Computed values

δ3-molybdenum mononitride; WC; density of states within about 0.4 eV of the Fermi level: 0.402 states/eV per atom
rhombohedral CoNiSi4 (No. 166), (0001) biaxial strain, ε = -1.6%; LDA; density of states within about 0.4 eV of the Fermi level: 0.193 states/eV per atom
orthorhombic ordered Ta0.25Nb0.75O2 (No. 65), +1% uniaxial deformation along [001]; GGA-PBE; density of states within about 0.4 eV of the Fermi level: 0.478 states/eV per atom
monoclinic CrVS4 (No. 10), (001) biaxial strain, ε = -4.5%; optB88-vdW (remark: doubtful); density of states within about 0.4 eV of the Fermi level: 0.483 states/eV per atom